Calculated properties

We ran PBE0@PBE on the (100) facet of lithium thiogallate (No. 33) (9.8-Å-thick slab) and found that its calculated bandgap is 4.4 eV. Measurements on bulk LiGaS2 (Pna21) find a band gap of 4.15 eV. We ran TPSS on SnSiO₄ (No. 20) and found that its calculated bandgap is 3.3 eV. When a free-standing 2D crystal of Al₃BN₄ is calculated with HSE06@PBE, the calculated bandgap is 4.1 eV. When a film with its surfaces parallel to the (110) planes of mercury sulfide (thickness ≈ 12 Å) is calculated with PBEsol, the calculated bandgap is 0.4 eV.